- hexagonal MoC (molybdenum monocarbide) [P-6m2], vacancy-mediated migration of La, on Mo's site, paired with a vacancy of Mo: PBEsol on r²SCAN geometries (remark: not checked against measurements; activation energies built on it missed their lab check) 3D migration barrier 4.73 eV, E_saddle,max (solute hops) − E_min (solute–vacancy pair) 0.70 eV
- bare Ni(111), ordered monolayer of the phosphonic acid C2H7O3P (R-PO(OH)2 → RPO3H* + ½ H2, R = ethyl), 3.21 molecules per nm², 1 per cell: optB88-vdW on rev-vdW-DF2 geometries (remark: not checked against measurements; noisy by about 0.05 eV) work function Φ of the uncoated substrate 5.38 eV
- β-trisilicon tetranitride [P6_3/m], substitutional Zr impurity at the Si site (ZrSi), neutral: r²SCAN + T-matrix (remark: not checked against measurements; this method makes the pure crystal's conductivity far too high) first (lowest) phonon-scattering resonance frequency, from phase shifts, whether sharp or broad 4.0 THz
- H-transfer step from adsorbed CHC to the Ir(100) surface, CHC* → C2* + H*: RPBE//rev-vdW-DF2 (remark: not checked against measurements) energy of reaction with all species adsorbed separately 0.80 eV
- SiO2 on Si(001) under 1.5% biaxial compression, O atom (bonded to 2 Si at 1.65 to 1.66 Å with an angle of 137°; 2.9 Å from the defect's centre; 0.4 Å into the Si from the interface) at a Si vacancy (charge +1; spin moment 1 μB; 2.1 Å into the Si from the interface) in a stack: HSE06 (remark: one small model of the interface) ground-state intrinsic atomic orbital charge q_IAO of O -0.87 e
- Si2N2O [Cmc21], Ni on Si's site, charge -2, spin 1, about C1 symmetry, nucleus: Si with 1 O at 1.64 Å and 3 N at 1.65 to 1.76 Å, 3.16 Å from the atom with the most spin: HSE06 (remark: the isotropic part lacks core polarization) ²⁹Si isotropic hf coupling (A_xx + A_yy + A_zz)/3 2.15 MHz, A_dip(²⁹Si) (A∥ = A_iso + 2A_dip) 0.35 MHz
- amorphous In-Zn oxide (In:Zn = 5:1), H atom (neighbours In at 1.82 Å (which has 4 O), In at 1.94 Å (3 O); nearest O at 2.54 and 2.71 Å) at an O vacancy holding two H (charge 0; as two H on metals; the missing O was bonded to 3 In; nearest metals In at 1.8 Å, In at 2.3 Å, In at 2.4 Å, In at 3.1 Å and In at 3.3 Å): r2SCAN (remark: such values missed their lab check, which had only other elements; a learned potential made the glass) quadrupolar coupling C_Q(²H) 0.069 MHz, η_Q 0.15
- a-InGaO (In:Ga = 2:1), In atom (bonded to 5 O; 3.37 Å from the defect) at an O vacancy (charge +2; the missing O was bonded to 2 In and 1 Ga; nearest metals Ga at 2.1 Å, In at 2.3 Å, In at 2.4 Å, In at 3.4 Å and In at 3.6 Å): HSE06 on r²SCAN geometries (remark: such values missed their lab check, which had only other elements; a learned potential made the glass) ¹¹⁵In quadrupole coupling C_Q (eQV_zz/h) 289 MHz
- HfF4(100), ligand transfer F* + Sn(CH3)4 → CH3* + SnF(CH3)3, which hands CH3 to a top Hf atom (originally bonded to 6 F), 1.52 nm² cell: r²SCAN+rVV10 (remark: not checked against measurements) adsorption energy E_ads prior to reaction, with negative values for exothermic adsorption -0.55 eV, E_rxn, isolated reactants to isolated products 1.16 eV, energy of reaction from the isolated reactants to the adsorbed products, without desorption -0.66 eV, E_des(product) 1.82 eV
- Al substituting for W at the tetragonal WSi2(110)/N-terminated TiN(111) coincidence interface, one solute atom per 0.71 nm², matched at 4:9 surface cells, rotated by 0.2°, TiN strained by 1.2% and 0.4%: RPBE (remark: the same calculation in r2SCAN missed its lab check; an idealized interface, with no sites tried inside the TiN; the fracture surfaces are metastable) Rice-Wang strengthening energy per solute atom (positive = strengthening, negative = embrittling), solute remaining on the TiN surface -1.35 eV
- short-circuited TiN(001)/PbZr0.5Ti0.5O3(001)/TiN(001) heterostructure with PbZr0.5Ti0.5O3 in the tetragonal P4mm phase, 17 cation planes thick, ending in (Zr,Ti)O2, ordered alloy, rock-salt TiN strained to fit the film, abrupt single-domain model: r²SCAN+rVV10 (remark: the same calculation in HSE06 missed its lab check; the electrode is strained by up to 5.5%; carriers spilled into the film in r2SCAN+rVV10, so barriers and fields reflect a pinned band edge, not the interface) conduction-band offset from the electrode Fermi level (P away from the interface) 0.24 eV, n-type Schottky barrier with polarisation pointing towards the interface -0.33 eV, hole barrier height for polarization directed away from the interface 2.56 eV, hole barrier height for polarization directed toward the interface 3.13 eV
- a single Mo adatom at an A step (with a square microfacet) of Os(0001): transition-state theory on PBEsol with r²SCAN+rVV10's prefactor (remark: the same calculation in r2SCAN+rVV10 missed its lab check on barriers) downhill hop rate across the step edge, per path, 25 °C 2.1e-08 s⁻¹, downhill hop rate across the step edge, per path, 100 °C 0.00026 s⁻¹, downhill hop rate across the step edge, per path, 250 °C 12 s⁻¹, downhill hop rate across the step edge, per path, 400 °C 4900 s⁻¹